Simulation summary

* Co at the Σ5 (001) twist grain boundary in fcc Ir, substituting on the most open Ir site, one solute atom per 0.74 nm²: DFT (r2SCAN) (remark: this method missed its lab check) segregation energy relative to a substitutional site in bulk Ir (negative = favorable segregation) 0.07 eV